Task: estimate the PET-OMat-S (machine-learned potential) result for BaSi7P10 (P1) (+0.8% biaxial strain in the (001) plane).
Answer: ΔE vs. the undeformed cell 1.033 meV per atom and half-trace of the in-plane stress tensor (compression negative) 0.974 GPa

Q: What does MEAM (force field) give for CSi7 (P-4m2, tetragonal) (+1.5% uniaxial strain along [110])?
A: The ΔE vs. the undeformed cell is 1.651 meV per atom and the uniaxial stress (tension positive) is 2.013 GPa.

Q: What does DFT (r2SCAN) give for Cs6TeSO8F2 (F-43m, cubic) (-3% biaxial strain in the (111) plane)?
A: The ΔE vs. the undeformed cell is 7.297 meV per atom and the half-trace of the in-plane stress tensor (compression negative) is -1.467 GPa.

Task: estimate the DFT (r2SCAN) result for Lu2C2N4O (C2/c, monoclinic) (-0.5% biaxial strain in the (001) plane).
Answer: ΔE vs. the undeformed cell 0.626 meV per atom and half-trace of the in-plane stress tensor (compression negative) -1.216 GPa

Task: estimate the PET-OMat-S (machine-learned potential) result for Zr4PSe5 (C2/m, monoclinic) (+2.4% biaxial strain in the (001) plane).
Answer: ΔE vs. the undeformed cell 9.843 meV per atom and half-trace of the in-plane stress tensor (compression negative) 2.708 GPa

Q: What does DFT (r2SCAN) give for UBi2O6 (P-3m1, trigonal) (+0.5% biaxial strain in the (0001) plane)?
A: The ΔE vs. the undeformed cell is 0.536 meV per atom and the half-trace of the in-plane stress tensor (compression negative) is 1.236 GPa.

Q: What does PET-OMAD-S (machine-learned potential) give for Ba2AlGaSn2H2 (P3m1) (+2.25% uniaxial strain along [0001])?
A: The ΔE vs. the undeformed cell is 1.265 meV per atom and the uniaxial stress (tension positive) is 0.781 GPa.

Task: estimate the DFT (r2SCAN) result for Sc2In2Al3N7 (Cm, monoclinic) (-1.6% uniaxial strain along [010]).
Answer: ΔE vs. the undeformed cell 2.273 meV per atom and uniaxial stress (tension positive) -4.202 GPa